Computed values

Crystal  Symmetry  Case  Functional  Result
ScV2B6  P6/mmm  neutral V vacancy, 27-atom cell  PBEsol+DMFT  largest lasting moment of a d shell in the paramagnet 0.116 μB; largest instantaneous moment of a d shell 1.776 μB
AlPd2Ba  R-3m  Zn(Al) center, 1 out of 8  PET-OMat-S (machine-learned potential)  substitution energy 0.5 eV